r2SCAN predicts that InAlPSb (R3m) (-2.4% biaxial strain in the (0001) plane) has a lattice constant a of 4.127 Å, a lattice constant c of 21.44 Å, a density of 4.640 g/cm³, a mean distance to the nearest neighbour of 2.537 Å, a shortest distance from Al to its first shell of neighbours of 2.473 Å and a longest distance from Al to its first shell of neighbours of 2.651 Å. TASK predicts that LiHg2AlSe4 (I-4) has a mean electron effective mass of 0.23 m_e. HSE06 predicts that beta-HfMo2O8 (uniaxial strain ∥ [100]: -1.5%) (remark: without LO-TO splitting) has a highest zone-center phonon frequency of 1076 cm-1. PBEsol predicts that tetragonal ordered Zr2Ge0.5Si0.5 (I422) (-1.5% (100) biaxial strain) has a density of states within about 0.2 eV of the Fermi level of 0.487 states/eV per atom, an energy relative to the unstrained cell of 7.380 meV/atom and a mean in-plane stress, positive in tension of -4.262 GPa. LAK predicts that trigonal C3MoSiTi (P3m1) has a density of states within about 0.4 eV of the Fermi level of 0.193 states/eV per atom. PET-OMAD-S (machine-learned potential) gives hexagonal Cu3Ru5 (P-6m2) an elastic constant C44 of 88.15 GPa, a Poisson's ratio (Hill average) of 0.288, a longitudinal speed of sound in a polycrystal of 5.846 km/s, a transverse speed of sound in a polycrystal of 3.189 km/s and an elastic Debye temperature of 452.5 K. HSE06 gives monoclinic LaO6Y3 (Cm) a computed band gap of 5.53 eV. r2SCAN predicts that trigonal In3Pd2 (P-3m1) (uniaxial strain ∥ [0001]: -2.4%) has a volume of 19.9 Å³/atom. PBEsol gives tetragonal CHf2N3Ti2 (P4mm) a formation energy of -1.67 eV/atom. BEEF-vdW gives Al4Se3S2 (C2/m) (on the lattice of In4Se3S2) a density of states within about 0.2 eV of the Fermi level of 0.309 states/eV per atom. HSE06 predicts that cubic NiSiTa (F-43m) has an elastic constant C44 of 87.98 GPa, a Poisson's ratio (Hill average) of 0.321, a longitudinal speed of sound in a polycrystal of 5.623 km/s, a transverse speed of sound in a polycrystal of 2.890 km/s and an elastic Debye temperature of 392.6 K. r2SCAN predicts that tetragonal Rh4V (I4/m) has a volume of 13.5 Å³/atom. HLE17 predicts that TiSi2C3 (Pmm2) (remark: doubtful) has a hole mass (harmonic mean over directions) of 1.871 m_e. LDA predicts that orthorhombic BiLiRb2 (Cmcm) (-1% (001) biaxial strain) has a computed smallest direct gap of 0.651 eV. HSE06+D3(BJ) gives rhombohedral AsCdISr (R-3m) (+1% (0001) biaxial strain) a computed band gap of 1.46 eV. r2SCAN+rVV10 gives cubic Cu4MgY (F-43m) a density of states within about 0.2 eV of the Fermi level of 0.418 states/eV per atom. r2SCAN predicts that EuAgSeF (P4/nmm) (+1% uniaxial strain along [110]) has a lowest optical phonon at the zone centre (negative if imaginary) of 40.98 cm⁻¹. HSE06 predicts that Ti2VCu (P42/mmc) has a density of states within about 0.4 eV of the Fermi level of 0.703 states/eV per atom. PBEsol gives orthorhombic O5Sc2Ti (Cmc2_1) a volume of 12.4 Å³/atom. PBEsol gives trigonal Ca2Se3Sr (P-3m1) an elastic constant C13 of 32.99 GPa, an elastic constant C33 of 83.31 GPa, an elastic constant C44 of 40.34 GPa, a Poisson's ratio (Hill average) of 0.232, a longitudinal speed of sound in a polycrystal of 4.712 km/s and a transverse speed of sound in a polycrystal of 2.784 km/s. mBEEF gives orthorhombic C4CuN3 (Ima2) (remark: doubtful: it includes the strain energy of another functional's geometry) a formation energy of 0.35 eV/atom. LDA predicts that rhombohedral B4CCl6O (R3m) (remark: doubtful: it includes the strain energy of another functional's geometry) has a formation energy of -0.76 eV/atom. rev-vdW-DF2 predicts that tetragonal Mg5Ti3 (I4/mmm) has a volume of 19.5 Å³/atom. PBEsol predicts that orthorhombic C2Cr2NTa (Amm2) has a density of states within about 0.4 eV of the Fermi level of 0.348 states/eV per atom and a highest zone-centre vibration of the computed cell of 704.0 cm⁻¹.